DFT results

Calculations on TlBr4 [C2/m] with r²SCAN+rVV10 yield a me* of 2.10 mₑ. Calculations on LaCuAl [C2/m] with DFT-r2SCAN yield a g(EF) of 0.67 per eV per atom.